Simulation summary

## MoRe2Al6 (C222)
r2SCAN results
signed spin polarisation of the current (majority +, minority −): 0.00 %
lowest intraband plasma frequency over all polarization directions: 2.26 eV
largest principal plasma frequency: 2.85 eV
product of bulk resistivity and electron mean free path: 26.6 10⁻¹⁶ Ω m²
best-axis resistivity scaling figure of merit ρ0 × λ: 21.6 10⁻¹⁶ Ω m²
resistivity × electron MFP, worst axis: 31.9 10⁻¹⁶ Ω m²

## NbNiPd2 (I4/mmm)
r2SCAN results
net magnetic moment μ: 0.00 μ_B/atom